Simulation summary

YPd2Zn2 [P21/m] was studied in r²SCAN, where its shear modulus equals 20.8 GPa, its Young's modulus equals 58.0 GPa, its Poisson ratio equals 0.40, its density equals 8.10 g/cm³, its hydrostatic bulk modulus equals 89.2 GPa and its universal anisotropy index equals 5.1. Within r²SCAN, AuBaZn [#187] is found to have a shear modulus of 10.8 GPa, a Young's modulus of 30.0 GPa, a Poisson ratio of 0.38, a density of 7.92 g/cm³, a hydrostatic bulk modulus of 41.6 GPa and a universal anisotropy index of 0.40. Within r²SCAN, B2MoNi [#11] is found to have an interband ε2 (3 eV) of 21 and an interband ε2 (5 eV) of 11. HoIS [#59] was studied in r2SCAN+rVV10, where its nearest neighbours (Ho–S) equals 2.69 Å and its nearest neighbours (Ho–I) equals 3.01 Å.